| Crystal | Space group | Theory | Remark | Result |
|---|---|---|---|---|
| Ti4Pd3Al2 | C2/m, no. 12 | r2SCAN | - | elastic constant C44 78.6 GPa; elastic constant C55 59.7 GPa; elastic constant C66 79.8 GPa; elastic constant C15 27.5 GPa; elastic constant C25 6.5 GPa; elastic constant C35 -49.4 GPa |
| ScZn2In | Cmcm | r2SCAN | elastically unstable | elastic constant C44 7.7 GPa; elastic constant C55 26.5 GPa; elastic constant C66 -11.4 GPa |
| La5Se5S | C2/m, no. 12 | r2SCAN+rVV10 | - | elastic constant C11 112 GPa; elastic constant C12 22.7 GPa; elastic constant C13 42.9 GPa; elastic constant C22 165 GPa; elastic constant C23 21.8 GPa; elastic constant C33 112 GPa |
| Y5Ru | C2/m, no. 12 | r2SCAN | - | elastic constant C46 -5.0 GPa |
| K2Mo4O13 | P-1, no. 2 | r2SCAN | - | elastic constant C24 -5.4 GPa; elastic constant C25 -1.6 GPa; elastic constant C26 -11.4 GPa; elastic constant C34 1.6 GPa; elastic constant C35 -1.7 GPa; elastic constant C36 -3.1 GPa |
| LiBa2GaS4 | P21/m, no. 11 | r2SCAN+rVV10 | - | elastic constant C44 25.3 GPa; elastic constant C55 36.3 GPa; elastic constant C66 11.5 GPa; elastic constant C15 -10.6 GPa; elastic constant C25 2.0 GPa; elastic constant C35 6.2 GPa |
| Fe3Ni3Pt2 | Pmmm, no. 47 | r2SCAN | - | elastic constant C11 278 GPa; elastic constant C12 176 GPa; elastic constant C13 161 GPa; elastic constant C22 286 GPa; elastic constant C23 164 GPa; elastic constant C33 322 GPa |
| Ba2Ni3O8 | C2/m, no. 12 | r2SCAN+U | - | elastic constant C46 1.7 GPa |
| C16H14CuO6 | P21/c, no. 14 | r2SCAN+rVV10 | - | elastic constant C11 41.4 GPa; elastic constant C12 7.4 GPa; elastic constant C13 12.1 GPa; elastic constant C22 32.1 GPa; elastic constant C23 12.3 GPa; elastic constant C33 25.0 GPa |
| V6CrCo | Pm-3, no. 200 | r2SCAN | - | elastic constant C11 353 GPa; elastic constant C12 118 GPa; elastic constant C44 73.1 GPa |
| TlCuZrS3 | Cmcm, no. 63 | r2SCAN | - | elastic constant C11 119 GPa; elastic constant C12 23.2 GPa; elastic constant C13 19.3 GPa; elastic constant C22 56.6 GPa; elastic constant C23 21.7 GPa; elastic constant C33 146 GPa |
| Fe2VS3 | P21/m | r2SCAN+rVV10 | - | elastic constant C11 42.6 GPa; elastic constant C12 17.8 GPa; elastic constant C13 30.7 GPa; elastic constant C22 116 GPa; elastic constant C23 25.4 GPa; elastic constant C33 90.9 GPa |
| NdMgNi4H4 | Pmn21, no. 31 | r2SCAN | - | elastic constant C11 204 GPa; elastic constant C12 73.8 GPa; elastic constant C13 83.5 GPa; elastic constant C22 178 GPa; elastic constant C23 99.4 GPa; elastic constant C33 175 GPa |
| Y4ZnGa3 | Pmm2, no. 25 | r2SCAN | - | elastic constant C11 121 GPa; elastic constant C12 61.6 GPa; elastic constant C13 35.3 GPa; elastic constant C22 86.0 GPa; elastic constant C23 46.9 GPa; elastic constant C33 130 GPa |
| Ca3Pt8Ag | R3m | r2SCAN | - | elastic constant C11 255 GPa; elastic constant C12 110 GPa; elastic constant C13 98.8 GPa; elastic constant C33 266 GPa; elastic constant C44 60.1 GPa; elastic constant C14 -13.8 GPa |
| La5YMg2 | I4/mmm, no. 139 | r2SCAN | elastically unstable | elastic constant C11 32.2 GPa; elastic constant C12 36.5 GPa; elastic constant C13 24.5 GPa; elastic constant C33 41.4 GPa; elastic constant C44 23.8 GPa; elastic constant C66 32.7 GPa |
| Ta3FeRu2 | Cmmm, no. 65 | r2SCAN | - | elastic constant C11 370 GPa; elastic constant C12 190 GPa; elastic constant C13 193 GPa; elastic constant C22 364 GPa; elastic constant C23 186 GPa; elastic constant C33 373 GPa |
| Tl3BSe3 | P21/m, no. 11 | r2SCAN+rVV10 | - | elastic constant C46 4.3 GPa |
| rubidium diuranate | P21/c, no. 14 | r2SCAN | - | elastic constant C46 -11.5 GPa |
| Mn4Co8Al3Ge | R-3m, no. 166 | r2SCAN | - | elastic constant C11 389 GPa; elastic constant C12 122 GPa; elastic constant C13 90.0 GPa; elastic constant C33 422 GPa; elastic constant C44 102 GPa; elastic constant C14 43.8 GPa |
| La6Ge2Te3S | C2/m, no. 12 | r2SCAN+rVV10 | - | elastic constant C46 -10.4 GPa |
| Ba3Zr2O7 | I4/mmm, no. 139 | r2SCAN | - | elastic constant C11 260 GPa; elastic constant C12 67.4 GPa; elastic constant C13 73.7 GPa; elastic constant C33 225 GPa; elastic constant C44 55.0 GPa; elastic constant C66 74.0 GPa |
| CaAg2GaAl | Imm2, no. 44 | r2SCAN | - | elastic constant C44 18.1 GPa; elastic constant C55 22.4 GPa; elastic constant C66 19.0 GPa |
| In2Sn2Se5 | C2/m | r2SCAN+rVV10 | - | elastic constant C11 26.6 GPa; elastic constant C12 16.9 GPa; elastic constant C13 16.0 GPa; elastic constant C22 62.8 GPa; elastic constant C23 32.3 GPa; elastic constant C33 82.0 GPa |
| BaZn2F6 | C2/m, no. 12 | r2SCAN | - | elastic constant C44 22.7 GPa; elastic constant C55 32.0 GPa; elastic constant C66 11.1 GPa; elastic constant C15 11.4 GPa; elastic constant C25 15.2 GPa; elastic constant C35 -9.2 GPa |
| In2CrF6 | P-1 | r2SCAN+U | - | elastic constant C45 2.3 GPa; elastic constant C46 1.7 GPa; elastic constant C56 -0.2 GPa |
| BaPdCuAl | R3m, no. 160 | r2SCAN | - | elastic constant C11 110 GPa; elastic constant C12 47.6 GPa; elastic constant C13 29.9 GPa; elastic constant C33 85.4 GPa; elastic constant C44 10.9 GPa; elastic constant C14 -2.4 GPa |
| PdSnSe4 | C2/m | r2SCAN+rVV10 | - | elastic constant C44 42.4 GPa; elastic constant C55 15.0 GPa; elastic constant C66 12.3 GPa; elastic constant C15 -1.4 GPa; elastic constant C25 -4.0 GPa; elastic constant C35 -13.2 GPa |
| Bi3TaO7 | P-1, no. 2 | r2SCAN | - | elastic constant C24 5.7 GPa; elastic constant C25 -7.5 GPa; elastic constant C26 -10.2 GPa; elastic constant C34 31.4 GPa; elastic constant C35 5.4 GPa; elastic constant C36 -11.9 GPa |
| VRuPt2 | P4/mmm, no. 123 | r2SCAN | - | elastic constant C11 412 GPa; elastic constant C12 204 GPa; elastic constant C13 179 GPa; elastic constant C33 446 GPa; elastic constant C44 196 GPa; elastic constant C66 208 GPa |
| Ba3GaO | Pnma, no. 62 | r2SCAN+rVV10 | - | elastic constant C44 17.2 GPa; elastic constant C55 15.8 GPa; elastic constant C66 17.3 GPa |
| chalcopyrite zinc tin nitride | I-42d, no. 122 | r2SCAN | - | elastic constant C11 194 GPa; elastic constant C12 126 GPa; elastic constant C13 127 GPa; elastic constant C33 216 GPa; elastic constant C44 104 GPa; elastic constant C66 101 GPa |